Compound & Space group & Case & Functional & Electron affinity (EA) [eV] \\
\hline
ordered Sn$_{0.75}$Ge$_{0.25}$O$_2$(001) surface & Immm & terminated by 2 O over Sn$_3$GeO$_4$, from the bulk band edges & HSE06 hybrid DFT & 6.0 \\